formula  symmetry  theory  remark  result
Zr2Ir2Zn  Immm  r2SCAN  metallic, and in good metals electrons carry most of the heat  K/μ 4.37; longitudinal acoustic velocity 4.48 km/s; transverse elastic wave velocity vt 1.88 km/s; average sound velocity 2.12 km/s; characteristic Debye temperature Θ 242 K; κph,min 0.67 W/m-K
YNi3Pt2  P6/mmm  r2SCAN  -  average volume per atom 15.3 Å³/atom
CeAg2CuCl8  P-1  r2SCAN+U+rVV10  -  computed Eg^dir 0.60 eV
LaCoSb2  P4/nmm  r2SCAN  -  average Bader volume of La 22.7 Å3; average Bader volume of Co 14.7 Å3; average Bader volume of Sb 30.9 Å3
CaAu7Zn5  Imm2  r2SCAN  -  volume-normalized absorption cross section of a small nanosphere in water (400–700 nm) 17 μm²/μm³; volume-normalized absorption cross section of a small nanosphere in water (700–1350 nm) 2.5 μm²/μm³
SrZn6Si2  P4/mmm  r2SCAN  -  interband ε2 at 3 eV 23; interband ε2 at 5 eV 4.2
Pt2CuGa3  R-3c  r2SCAN  -  nearest-neighbour Pt–Cu distance 2.53 Å; nearest-neighbour Pt–Ga distance 2.54 Å
Y6PtSe5  C2/m  r2SCAN  -  reflectivity at 450 nm 19 %; reflectivity at 550 nm 31 %; reflectivity at 633 nm 41 %; reflectivity at 650 nm 43 %
LiYW2O8  P2/c  r2SCAN  -  nearest-neighbour W–O distance 1.78 Å; nearest-neighbour Li–O distance 2.03 Å; nearest-neighbour Y–O distance 2.22 Å
LuNi4Sn  F-43m  r2SCAN  -  bulk elastic modulus 159 GPa
CaB2O4  P63  r2SCAN  -  valence-band separation Ev1 − Ev2 0.02 eV
Pd8AsS2  C2/m  r2SCAN  -  ωp 3.00 eV; root mean square (RMS) electron velocity on the Fermi surface 2.96 ×10⁵ m/s; interconnect figure of merit ρλ 18.1 ×10⁻¹⁶ Ω m²; minimum plasma frequency 2.26 eV; largest principal plasma frequency 3.66 eV; resistivity scaling figure of merit ρλ for the best axis 13.0 ×10⁻¹⁶ Ω m²
TlCr2V3S8  Cm  r2SCAN shifted to the HSE06 gap  -  computed blueshift of the absorption onset from the bandgap 0.20 eV; threshold energy for direct absorption of 10 per micrometer 1.89 eV; α at 589 nm (direct transitions only) 16 per μm; ideal PCE at 0.5 μm absorber thickness (direct transitions only) 23.4 %
Ba12CaAg6  Im-3  r2SCAN  -  average volume per atom 47.1 Å³/atom
SrCu2Al3  Cmcm  r2SCAN  -  formation energy from the elements -0.34 eV/atom
CaScZn4  F-43m  r2SCAN  -  3d-projected electron count per Sc site in the occupied bands 2.2; band center ε_3d − EF of occupied Sc states -1.28 eV; 3d-projected electron count per Zn site in the occupied bands 10; band center ε_3d − EF of occupied Zn states -7.36 eV
NaTcBr5  C2/c  r2SCAN+rVV10  -  net magnetic moment μ 0.00 μB per atom
Ba2Zr3S8  C2/m  r2SCAN+rVV10  -  m*_DOS (electrons) 2.0 mₑ; conduction-band effective DOS at room temperature 7.1e+19 cm⁻³; energy distance from the lowest conduction band to the next 0.04 eV; effective mass of a hole (m*h) 1.9 mₑ; m*_DOS,h 3.3 mₑ; 300 K effective density of valence-band states NV 1.5e+20 cm⁻³
Mg3ZnSe4  P-43m  r2SCAN+rVV10  -  electric field gradient asymmetry η at the selenium nucleus 0.00
Ti5TaRu6  Immm  r2SCAN  -  (ρλ)_max (worst transport axis) 20.5 ×10⁻¹⁶ Ω m²
LiCuCO3  Ibca  r2SCAN  -  me* 2.10 mₑ
ZnPtSbO6  P-31c  r2SCAN  -  saturation magnetization 0.11 T; DOS spin polarization at EF -75 %
SrCaMg2Ag4  R-3m  r2SCAN  -  reflectivity at 450 nm 73 %; reflectivity at 550 nm 75 %; reflectivity at 633 nm 76 %; reflectivity at 650 nm 76 %
TlCa2PuCl8  P2/m  r2SCAN+U  -  principal EFG component Vzz at the Tl site 5.70 ×10²¹ V/m²; electric field gradient asymmetry η at the thallium nucleus 0.96; principal EFG component Vzz at the Ca site 1.28 ×10²¹ V/m²; electric field gradient asymmetry η at the calcium nucleus 0.78; magnitude of CQ(Ca) 1.26 MHz; highest nuclear quadrupole resonance frequency of calcium 0.252 MHz